Q: What does r2SCAN+rVV10 give for PbGa4O8 (space group C2/m)?
A: The ρ_calc is 6.64 g/cm3, the energy relative to competing phases is 35 meV per atom and the atomisation energy per atom is 4.78 eV atom⁻¹.

Q: What does r²SCAN give for DyOs2SiC (space group Cmcm)?
A: The ρ_calc is 12.82 g/cm3 and the DOS at the Fermi level is 0.408 per eV per atom.